When a Si dangling bond (backed by two Si and one O) with B in place of the Si near the interface of HfO2/SiO2 on Si(001) (0.5 Å deep in Si, interface 4, bottom Si(001)/SiO₂ interface) is calculated with r2SCAN (remark: one site in one model; not checked against measurements), the passivation reaction energy (negative if exothermic) exchanging atoms with α-rhombohedral B and Si (Fermi level at mid-gap of Si) is -0.29 eV. When an O atom (bonded to 3 In; 1.95 Å from the defect) at interstitial H (charge +1; as a hydroxyl; nearest metals In at 2.7 Å, In at 2.8 Å, Zn at 2.8 Å, In at 2.9 Å and In at 3.1 Å) in amorphous ternary oxide containing indium and zinc in a mole ratio of 2 to 1 is calculated with LAK on r2SCAN geometries (remark: such values missed their lab check; a learned potential made the glass), the ¹⁷O QCC (C_Q) is 2.55 MHz. We ran DD-RSH-CAM on an Au interstitial (Auᵢ) in hafnium zirconate (HfZrO₄) [No. 4] (ordered alloy) (remark: a lower state may be missing; spin-orbit coupling matters here, and is left out; the carriers may be the host's own; less sure for a partly filled d or f shell; a charge may not be stable; this method missed its lab check) and found that its (4+/3+) thermodynamic transition level above the valence band edge is 1.00 eV, its (4+/3+) thermodynamic transition level below the conduction band edge is 5.72 eV, its (3+/2+) thermodynamic transition level above the valence band edge is 2.33 eV, its (3+/2+) thermodynamic transition level below the conduction band edge is 4.39 eV, its (2+/+) thermodynamic transition level above the valence band edge is 2.42 eV and its (2+/+) thermodynamic transition level below the conduction band edge is 4.30 eV. When the band of the skeletal bend at C bonded to three C and Ru (mixed with the rock of CH3 bonded to C; the highest in wavenumber of 3 such; one mode per cell) at the reacting site after the step Ru(dmbd)(CO)3 → Ru(dmbd)(CO)2* + CO* (dmbd = 2,3-dimethylbutadiene) on bare molybdenum (110) substrate (in-plane cell area of 1.1 nm²) is calculated with r2SCAN+rVV10 (remark: such values missed their lab check in r2SCAN+rVV10; the product may have lower forms), the harmonic frequency is 599 cm^-1. When thermal RuAl ALD (starting surface: Al/Ru-terminated RuAl(110), precursor order: RuO₄, AlH₃(N(CH₃)₃)) (doses: 10 Pa for 2 s then 100 Pa for 10 s, with 5 s purges) is calculated with a mean-field microkinetic model on optB88-vdW//rev-vdW-DF2 (worse than guessing on published processes) (remark: this model missed its lab check; saturation is unsure, as dense layers rebuild the surface; no growth of RuAl, with solid Al2O3 favoured; that may be false, as this functional puts deposition too far uphill; the co-reactant alone keeps depositing its own metal), the net Al GPC at 100 °C is 0.44 atoms/nm² and the net Ru GPC at 100 °C is 0.00 atoms/nm². When Sc diffusing by the vacancy mechanism in tantalum disilicide (TaSi₂) [No. 180] (Ta sublattice, paired with V_Ta, rich limits at the elemental references or the onset of spontaneous vacancy formation, other compounds not considered) is calculated with r2SCAN (remark: this method missed its lab check; an upper bound; diffusion in real samples may be far faster), the diffusion activation energy at the equilibrium vacancy concentration under Ta-rich conditions is 9.11 eV and the diffusion activation energy at the equilibrium vacancy concentration under Si-rich conditions is 7.73 eV. When the band of the C-H stretch of CH3 bonded to N (the 4th highest in wavenumber of 6 such; 2 modes per cell) at the reacting site after the step Hf(NMe2)4 → Hf(NMe2)3* + NMe2* on uncovered AlN(101̄0) (in-plane cell area of 0.9 nm²) is calculated with r2SCAN+rVV10 (remark: the product may have lower forms), the avg. bond length (stretching bonds) is 1.097 Å and the Cartesian spring constant between the bonded atoms along the internuclear axis is 28.6 eV/Å². We ran B3LYP-D4/C-PCM on the third transition state in the aqueous cleavage of the Si-O bond of SiF-O at a bridgehead of the cage Si(OSiH2O)3SiH (a cluster model of SiO2) by HF with H3O⁺ (3 further explicit waters, etchant at 1 mol/L, its parts already together, associative path; at this point: Si-O breaks) and found that its Si–O(leaving group) distance is 2.179 Å and its modulus of the imaginary frequency ω_i is 101 cm^-1.